Calculated properties

PBE+D3(BJ) predicts that Ti$_{3}$S$_{5}$Se (#156) has a density of states within about 0.4 eV of the Fermi energy of 0.237 states/eV per atom.
DFT (PBE) predicts that TeS3 (Im-3m) (remark: doubtful) has a density of states within about 0.4 eV of the Fermi energy of 0.500 states/eV per atom and a mixing enthalpy (reference states: Te and S, both in space group Pm$\bar{3}$m) of -36.75 meV per atom.
DFT (r2SCAN) gives W$_{4}$NbMoC$_{6}$ (#8) a density of states within about 0.4 eV of the Fermi energy of 0.272 states/eV per atom and a mixing enthalpy with respect to Cm W$_{2}$MoC$_{3}$ and Cm W$_{2}$NbC$_{3}$ of -0.705 meV per atom.
DFT (PBEsol) gives Hf4Ti4C5 (C2/m) a density of states within about 0.4 eV of the Fermi energy of 0.466 states/eV per atom and a mixing enthalpy with respect to R$\bar{3}$m Hf$_{8}$C$_{5}$ and R$\bar{3}$m Ti$_{8}$C$_{5}$ of 34.44 meV per atom.
LAK predicts that the Nb$_{\mathrm{i}}$[0] defect in Nb$_{5}$Se$_{4}$ (#87) (27 atoms per supercell) has a density of states within about 0.4 eV of the Fermi energy of 0.490 states/eV per atom.
DFT (PBE) gives the Ge$_{\mathrm{Sb}}$ defect (site 2 of 2) in Ga$_{3}$AsSb$_{2}$ (#156) (doped with 12.5% germanium) a density of states within about 0.4 eV of the Fermi energy of 0.139 states/eV per atom.
DFT (r2SCAN) gives ordered Ge$_{0.5}$SiSn$_{0.5}$C (#156) a density of states within about 0.4 eV of the Fermi energy of 0.104 states/eV per atom.
DFT-LDA predicts that eta2-AlCu has a density of states within about 0.4 eV of the Fermi energy of 0.185 states/eV per atom.
DFT (PBE) gives the Ga$_{\mathrm{Cu}}$ defect in a sheet of SnCuO$_{2}$ (doped with 25% gallium) (remark: doubtful: the average over energy may be far from the value at the Fermi level itself, and can even change the other way) a density of states within about 0.4 eV of the Fermi energy of 0.173 states/eV per atom.
DFT (PBE) predicts that Pd$_{5}$PtGe$_{3}$ (#38) has a density of states within about 0.4 eV of the Fermi energy of 0.251 states/eV per atom and a mixing enthalpy with respect to P$\bar{6}$2m Pd$_{2}$Ge and P$\bar{6}$2m Pt$_{2}$Ge of -2.304 meV per atom.
DFT (PBE) predicts that a neutral Ta vacancy in TaMoN2 (P63/mmc) (32-atom cell) has a density of states within about 0.4 eV of the Fermi energy of 0.362 states/eV per atom.
DFT (PBE) gives alpha-ZrSi (Pnma) (under -1.6% of biaxial strain in the (001) plane) a density of states within about 0.4 eV of the Fermi energy of 0.295 states/eV per atom.
DFT-LDA gives Hf$_{5}$NbC$_{6}$ (#164) a density of states within about 0.4 eV of the Fermi energy of 0.209 states/eV per atom.
DFT (PBEsol) gives the As$_{\mathrm{Si}}$ defect (4-fold site) in ZrCuSi$_{2}$ (#129) (substituted fraction x = 1/16) a density of states within about 0.4 eV of the Fermi energy of 0.301 states/eV per atom.
DFT (PBE) gives the Au$_{\mathrm{Ni}}$ defect (next to 12 Ni) in Ni$_{7}$Pt (#225) (doped with 14.3% gold) a density of states within about 0.4 eV of the Fermi energy of 1.506 states/eV per atom, a spin polarization near the Fermi level of -60.27 %, a net spin magnetization integrated over the cell of 3.934 μ_B and a maximum site-projected spin moment of 0.613 μ_B.
DFT (PBEsol) gives the Te$_{\mathrm{Sb}}$ defect in CuPt-ordered InAs$_{0.5}$Sb$_{0.5}$ (substituted fraction x = 1/7) a density of states within about 0.4 eV of the Fermi energy of 0.116 states/eV per atom.
DFT-LDA predicts that α-nickel(II) sulfide (#194) has a density of states within about 0.4 eV of the Fermi energy of 0.676 states/eV per atom.
r2SCAN+rVV10 gives the Ga$_{\mathrm{Si}}$ defect (next to 3 Nb, 5 Si and 2 W) in NbW$_{2}$MoSi$_{8}$ (#65) (doped with 12.5% gallium) a density of states within about 0.4 eV of the Fermi energy of 0.288 states/eV per atom.
r2SCAN+SOC predicts that the Cu$_{\mathrm{Mg}}$ defect in CsCl-type MgSc (substituted fraction x = 1/16) has a density of states within about 0.4 eV of the Fermi energy of 0.978 states/eV per atom.
DFT (r2SCAN) gives the Ru$_{\mathrm{Fe}}$ defect in filled skutterudite SrFe$_{4}$Sb$_{12}$ (doped with 25% ruthenium) (remark: doubtful) a density of states within about 0.4 eV of the Fermi energy of 0.333 states/eV per atom and a spin polarization near the Fermi level of -74.71 %.
vdW-DF-C09 predicts that Mn substituting for Ru in LaRu4P12 (Im-3) (1 in 8) has a density of states within about 0.4 eV of the Fermi energy of 0.227 states/eV per atom, a spin polarization near the Fermi level of -36.07 %, a net spin magnetization integrated over the cell of 2.186 μ_B and a maximum site-projected spin moment of 2.077 μ_B.
DFT (PBEsol) predicts that the V$_{\mathrm{Ta}}$[0] defect (site 3 of 4) in Ta$_{3}$CN$_{2}$ (#25) (24 atoms per supercell) has a density of states within about 0.4 eV of the Fermi energy of 0.338 states/eV per atom.
AM05 predicts that Li$_{8}$Na$_{4}$HgPb$_{3}$ (#221) has a density of states within about 0.4 eV of the Fermi energy of 0.355 states/eV per atom.
DFT (PBEsol) predicts that ordered BaPd$_{2}$PSb$_{0.5}$As$_{0.5}$ (#107) (remark: doubtful) has a density of states within about 0.4 eV of the Fermi energy of 0.409 states/eV per atom.
DFT-LDA gives RbAu4In6 (P-6m2) a density of states within about 0.4 eV of the Fermi energy of 0.344 states/eV per atom.
r2SCAN+rVV10 predicts that Ga substituting for Sn (next to 3 S and 3 Te) in Sn2S2SeTe (P3m1) (under +1% of biaxial strain in the (0001) plane (on the ordered crystal's own axes), 25% Ga) has a density of states within about 0.4 eV of the Fermi energy of 0.225 states/eV per atom.
DFT (r2SCAN) predicts that the Rb$_{\mathrm{Cs}}$ defect in CsAgF$_{3}$ (#140) (substituted fraction x = 1/6) has a density of states within about 0.4 eV of the Fermi energy of 0.251 states/eV per atom.
DFT-LDA predicts that the Cu$_{\mathrm{Ni}}$ defect in LaNiBN (#129) (substituted fraction x = 1/8) has a density of states within about 0.4 eV of the Fermi energy of 0.389 states/eV per atom.
r2SCAN+rVV10 gives the V$_{\mathrm{Hf}}$[0] defect (16-fold site) in Hf$_{3}$Ni$_{2}$Si$_{3}$ (#63) (48 atoms per supercell) a density of states within about 0.4 eV of the Fermi energy of 0.484 states/eV per atom.
DFT (PBE) predicts that TaFe2 (P63/mmc) has a density of states within about 0.4 eV of the Fermi energy of 1.401 states/eV per atom, a maximum site-projected spin moment of 0.000 μ_B and a spin polarization near the Fermi level of -9.36 %.
GFN1-xTB (tight binding) predicts that a neutral S interstitial in NbS2 (P63/mmc) (24-atom cell) (remark: doubtful) has a density of states within about 0.4 eV of the Fermi energy of 0.632 states/eV per atom.
rSCAN gives Zr2TiPdSi4 (Pm) a density of states within about 0.4 eV of the Fermi energy of 0.522 states/eV per atom.